{"formula": "clean copper (111) surface", "case": "reaction [C7H5O2]* + HfCl4 → Cl* + [C7H5O2]HfCl3* at a full inhibitor layer of benzoic acid (bound by PhCOOH → C7H5O2* + ½ H2; 5.4 per nm²), 1.48 nm² cell", "xc": "optB88-vdW//r2SCAN+rVV10", "remark": "not checked against measurements; an inhibitor lifts off the surface, over an unknown barrier; from a constrained structure, not a true saddle; includes a rearrangement of the surface; the top may be a constrained point on the way into the layer", "apparent activation energy relative to the separated reactants [eV]": 1.36}
{"formula": "amorphous HfO2 with 6.7 OH/nm²", "case": "reaction GaCl3 → GaCl2* + Cl* at a full inhibitor layer of (dimethylamino)trimethylsilane (bound by SiMe3(NMe2) + H* → SiC3H9* + C2H7N; 2.5 per nm²), 1.19 nm² cell", "xc": "ωB97M-V//r2SCAN+rVV10", "remark": "not checked against measurements; one patch of a glass that a learned potential made", "apparent activation energy relative to the separated reactants [eV]": -0.88, "activation energy from the adsorbed state [eV]": 1.21, "shift of the transition-state energy by the inhibitor, inhibited less uninhibited surface, each at its best site [eV]": 0.84, "final-state energy with products adsorbed, relative to reactants at infinite separation [eV]": -0.89}